Simulation summary

## H at an interstitial site in amorphous In-Ga-Zn oxide (In:Ga:Zn = 2:1:3 at. ratio), mean over sites, Fermi level at the conduction band minimum, against ½H2
DFT-r2SCAN results
remark: a learned potential made the glass; not checked against measurements; some of its traps are shallow in r2SCAN, and may ionise in a larger cell
formation energy (charge -1): 0.89 eV

## β-LiPb (space group Pm-3m)
RPBE results
remark: not checked against measurements; the phonons aren't converged; the lattice has imaginary phonons at 295 K in one or more functionals
product ρλ of resistivity and mean free path (constant mean free path): 8.93 ×10⁻¹⁶ Ω m²

## the first transition state in the aqueous oxidation of the Si-Si bond of SiH2(OH)-Si(OH)3 (a cluster model of silicon) by H2O2, 3 further explicit waters, etchant at 1 mol/L, multistep oxidation; at this point: Si-O forms and 2 H transfers
ωB97M-V/SMD//B3LYP-D4 results
Si-Si Wiberg bond order (bond to the leaving group): 0.85
intrinsic atomic orbital charge on the central Si: 0.78 e
intrinsic atomic orbital charge on the leaving Si: 1.46 e
Si-O Wiberg bond order (forming bond): 0.37

## wurtzite BeO, complex formed by an oxygen vacancy defect and interstitial hydrogen, lowest-energy configuration for each charge state
DFT-r2SCAN results
remark: not checked against measurements
lowest principal value of the elastic dipole (positive if it expands the crystal) (charge -3, Fermi level at the valence band top): 16.2 eV
middle principal value of the elastic dipole (positive if it expands the crystal) (charge -3, Fermi level at the valence band top): 18.7 eV
highest principal value of the elastic dipole (positive if it expands the crystal) (charge -3, Fermi level at the valence band top): 31.2 eV

## InGaZnO4 in a low-density amorphous state at 5.24 g/cm³, O atom (bonded to 1 In, 1 Ga and 1 Zn; 2.33 Å from the defect) at interstitial H (charge -1; as a hydroxyl; nearest metals Zn at 2.4 Å, Zn at 2.4 Å, Ga at 2.7 Å, In at 3.0 Å and Zn at 3.4 Å)
DFT-r2SCAN results
remark: not checked against measurements; a learned potential made the glass; metals trap two of the electrons, and in HSE06 such forms are almost never as stable as charge +1; includes a lasting rearrangement of the glass; without the cell's charged background, about 0.2 eV higher per unit of positive charge; with the core hole its sign may differ
initial-state O 1s binding-energy shift (relative to its element's mean in the defect-free film): -0.63 eV
initial-state O 1s binding-energy shift (relative to the same atom without the defect): -0.04 eV

## wurtzite AlN (space group P6_3mc), silicon at the aluminum position, defect charge +1, conc. 1E20 cm-3, w/o free-carrier scattering, directional avg.
HSE06 (partly with r2SCAN force constants) + T-matrix and Boltzmann transport results
remark: the same calculation in r2SCAN missed its lab check on dopants that give free carriers; the defect's scattering is probably a little low
reduction of the lattice thermal conductivity at 300 K: 11 %
added thermal resistivity at 300 K: 0.36 m K/kW

## clean (001)-oriented monoclinic HfO2 surface, C atom (bonded to 3 H and C) of intact adsorbed EtSH, 0.95 nm⁻² coverage
r2SCAN on r2SCAN+rVV10 geometries results
remark: the surface is metastable, as it has a lower form; at best metastable, as a reacted form is lower
Bader charge of C (ground state): 0.01 e
Bader charge of C (with the core hole, counting its charge): -1.11 e
adsorbate's gain of Bader electrons with the core hole (which overstates the charge transfer): 0.12

## Cu substituting for Si at the (112)[1-10] symmetric tilt grain boundary in C11b MoSi2, one solute atom per 0.82 nm²
DFT-r2SCAN results
remark: not checked against measurements
segregation energy from a substitutional site in bulk MoSi2 (negative if bound) (most stable site): -0.68 eV

## the reaction SiFI* → SiI* + F* on Si-terminated NbSi2(10-12)
harmonic transition-state theory on rev-vdW-DF2 results
remark: this method missed its lab check on barriers; a pose with a barely broken bond is lower; the surface itself rearranges
log10 of the backward rate constant in s⁻¹ (300 °C, per site at unit coverages): 5.7

## the gas-phase reaction Se(NHtBu)2 → Se(NHtBu) + NHtBu
a collision-limit estimate on ωB97M-V//PBE0-D3(BJ) results
remark: not checked against measurements
log10 of an upper bound on the high-pressure rate constant in s⁻¹ (200 °C): -1.6
log10 of an upper bound on the high-pressure rate constant in s⁻¹ (300 °C): 2.3
log10 of an upper bound on the high-pressure rate constant in s⁻¹ (400 °C): 5.1

## monoclinic (P21/c) ZrO2 with Mo on 12.5% of the cation sites and compensating vacancies on 6.25% of the cation sites, stress-free, one quasi-random Zr26Mo4O64 cell
r2SCAN+rVV10 results
mean Bader charge of Mo: 2.82 e
mean Bader charge of Zr: 2.68 e
mean Bader charge of O: -1.26 e

## surface species SiCl3OCH(CH2N(CH3)2)(CH3) on Si-terminated NiSi2(111)
r2SCAN+rVV10//rev-vdW-DF2 results
remark: the same calculation in rev-vdW-DF2 missed its lab check on binding energies
harmonic free energy of adsorption at 10 Pa (200 °C): 0.23 eV
harmonic free energy of adsorption at 10 Pa (300 °C): 0.52 eV
harmonic free energy of adsorption at 10 Pa (400 °C): 0.82 eV

## tetragonal (P42/nmc) phase of ZrO2 doped with Ga on 6.25% of cation sites, with 1.56% of the O sites vacant for charge compensation, in-plane cell vectors of the polar phase's (111) plane scaled by -1% biaxial strain, own orientation of lowest energy, one special quasi-random Zr30Ga2O63 cell
DFT (LDA) results
remark: not checked against measurements
shortest edge of the pseudocubic cell: 5.010 Å
middle edge of the pseudocubic cell: 5.020 Å
longest edge of the pseudocubic cell: 5.112 Å

## silicon nitride wet-etch step in which water, aided by HF, cleaves the Si-N bond of the model cluster Si(OH)3-N(SiH3)2 in aqueous solution, 3 added explicit waters, c(etchant) = 1 mol/L, along the associative path
ωB97M-V/C-PCM//B3LYP-D4 results
remark: this method missed its lab check; in ωB97M-V/SMD it lies below a neighboring minimum, so is no barrier from that side
Gibbs energy of the second transition state relative to the separated reactants (Si-N breaks and H transfer, 25 °C): 49.0 kJ/mol

## O-vacancy defect in a-In-Ga-Zn-O of metal composition In:Ga:Zn = 1:1:4 (atomic), sample-averaged, Fermi level at the conduction band minimum (n-type limit), ½O2 reference
DD-PBE0 results
remark: a learned potential made the glass; not checked against measurements
formation energy at the most stable site (charge +2): 3.01 eV
formation energy at the most stable site (charge 0): 2.55 eV

## the reaction Al(CH3)2* + WCl5* → Al(CH3)2Cl* + WCl4* on W(110)
RPBE//rev-vdW-DF2 results
remark: close to its periodic image, so may depend on the cell's size; only an estimate, as no saddle converged; further bonds break past the saddle
activation barrier from the separately adsorbed reactants: 0.31 eV

## gas-phase ion-pair formation e⁻ + WF5(NEt2) → WF4(NEt2)⁺ + F⁻ + e⁻
PBE0-D3(BJ)//ωB97X-D3(BJ) results
remark: not checked against measurements
thermochemical threshold energy at 0 K: 8.67 eV

## H + WF6 → HF + WF5 (abstraction, gas phase)
r2SCAN-D4//ωB97X-D3(BJ) results
remark: the same calculation in ωB97M-V missed its lab check on activation energies; strong spin-orbit coupling is left out
activation enthalpy at 298 K (from separated reactants, doublet path): 37.9 kJ/mol

## Br-loss channel forming CCl2I⁻ in DEA to gaseous CCl2BrI
ωB97M-V//ωB97X-D3(BJ) results
remark: not checked against measurements
thermochemical threshold energy at 0 K: 0.03 eV

## aqueous Ge(SiH3)(OH)2-SiH3 + HF2⁻ reaction (Ge–Si cleavage, SiGe cluster model), 3 additional explicit H₂O, etchant at 1 mol L⁻¹, alternative pathway (direct, no adduct) rather than the lowest found
DLPNO-CCSD(T)/CBS//B3LYP-D4 plus ωB97M-V/SMD solvation results
remark: this method missed its lab check; ωB97M-V's barriers for Ge and SiGe are far above those from measured etch rates
Gibbs energy barrier at 25 °C (largest rise from the reactants or any minimum reached first): 143.8 kJ/mol

## amorphous oxide with a metal composition of In:Ga:Zn = 4:2:3, O atom (bonded to 2 In and 1 Zn; 3.22 Å from the defect) at interstitial H (charge -1; as H on metal; nearest metals In at 1.9 Å, In at 1.9 Å, Ga at 2.8 Å, Ga at 2.9 Å and In at 3.2 Å)
HSE06 on r2SCAN geometries results
remark: such values missed their lab check; a learned potential made the glass; usually not the lowest form at this charge
quadrupole coupling C_Q of ¹⁷O: 3.79 MHz

## fcc Ir, interstitial nitrogen, lowest-energy state along the hop path
RPBE results
remark: the same calculation in PBEsol missed its lab check
relaxation volume: 10.8 Å³

## SiO2/GaN (polar faces), Ga atom (bonded to 1 H at 1.54 Å and 3 O at 1.87 to 1.92 Å; bonded to the added H; 2.2 Å into the amorphous SiO2 from the interface at the N face (000-1) of GaN) at interstitial H (charge -1; 3.7 Å into the amorphous SiO2 from the interface at the N face (000-1) of GaN) in a stack
PBEsol ΔSCF on HSE06 geometries results
remark: atoms' shifts narrowly missed their lab check; one small model of the interface; includes this model's interface dipole; not converged with the cell's size
core-level Ga 2p binding-energy shift (relative to the mean line inside the GaN without the defect): -0.60 eV
initial-state part of the Ga 2p shift (relative to the mean line inside the GaN without the defect): -1.58 eV

## CH2N(ads) → HCN(ads) + H(ads) on CoSi(100) with mixed Co/Si termination
rev-vdW-DF2 results
remark: not checked against measurements
reaction energy (each species adsorbed separately): 0.52 eV

## amorphous InGaO_x (In/Ga = 2/1), H atom (of a hydroxyl; nearest O at 0.966 and 2.09 Å; its O has In at 2.10 Å (which has 6 O), In at 2.17 Å (5 O)) at interstitial H (charge -1; as a hydroxyl; nearest metals In at 2.4 Å, In at 2.5 Å, In at 2.6 Å, Ga at 2.8 Å and In at 3.1 Å)
HSE06 on r2SCAN geometries results
remark: such values missed their lab check, which had only other elements; a learned potential made the glass; the structure isn't a minimum in HSE06; it may ionize in a larger cell; metals trap two of the electrons, and in HSE06 such forms are almost never as stable as charge +1
quadrupole coupling C_Q of ²H: 0.299 MHz
field-gradient asymmetry η: 0.07

## pristine TiN(100), reaction [CH3O]* + Hf(NMe2)4 → NMe2* + [CH3O]Hf(NMe2)3 (Hf(NMe2)4 = tetrakis(dimethylamido)hafnium) at a full inhibitor layer of trimethoxy(propyl)silane (bound by Si(nPr)(OMe)3 → SiC5H13O2* + CH3O*; 1.7 per nm²), lateral cell area: 1.78 nm²
rev-vdW-DF2//r2SCAN+rVV10 results
remark: not checked against measurements; other bonds change too
reaction energy (from the separated reactants to the adsorbed products): -0.26 eV

## an isolated pair of neutral Ga atoms, lowest electronic state found, head-on collision, by centre-of-mass energy
scalar-relativistic ωB97M-V results
remark: not checked against measurements
distance of closest approach (at 1 eV): 1.875 Å
distance of closest approach (at 3 eV): 1.736 Å
distance of closest approach (at 10 eV): 1.508 Å
distance of closest approach (at 30 eV): 1.264 Å
distance of closest approach (at 100 eV): 1.006 Å
distance of closest approach (at 300 eV): 0.795 Å

## H-covered GaP(001)-2×2, reaction Al(CH3)3(g) + H* → Al(CH3)2* + CH4(g) (exchange with a surface group; the molecule's C atom bonds to the surface group's H atom, and the rest of the molecule stays on the surface) at a surface P atom, one H on each dimer, 1.18 nm² cell
r2SCAN+rVV10 results
remark: not checked against measurements
adsorption energy before reaction (negative if bound): -1.04 eV
reaction energy (from the separated reactants to the separated products): -0.88 eV
reaction energy (from the separated reactants to the adsorbed products, before desorption): -1.13 eV
desorption energy of the gaseous product: 0.25 eV

## Ca-doped SrTiO3 perovskite (4 Ca replacing Sr per 8 f.u.), one quasi-random cell, (001) film clamped to the lattice of LaNiO3, space group Pm, pseudocubic axes a ≤ b
DFT (LDA) results
remark: the same calculation in PBEsol on the r2SCAN+rVV10 structure missed its lab check; for one orientation of the dopants
optical permittivity along a: 6.21
optical permittivity along b: 6.25
optical permittivity along c: 5.77

## hexagonal wurtzite AlN having Ca on 12.5% of its cation sites and compensating vacancies on 4.17% of its N sites, relaxed lattice parameters and positions (zero stress), one Al42Ca6N46 SQS, no configurational averaging
DFT-PBEsol results
remark: the same calculation in r2SCAN+rVV10 missed its lab check
electromechanical coupling kt²: 10.3 %

## 1T-HfS2 (space group P-3m1), P on S's site
G0W0 from r2SCAN + r2SCAN+rVV10 relaxation energies results
remark: not converged with the cell's size; not checked against measurements
transition level above valence band (0/-1): 0.63 eV

## an isolated pair of neutral Zr and Tl atoms, lowest electronic state found, relative to the separate atoms
scalar-relativistic r2SCAN results
remark: not checked against measurements
interaction energy (0.8 Å apart): 725.0 eV
interaction energy (0.9 Å apart): 443.8 eV
interaction energy (1 Å apart): 279.4 eV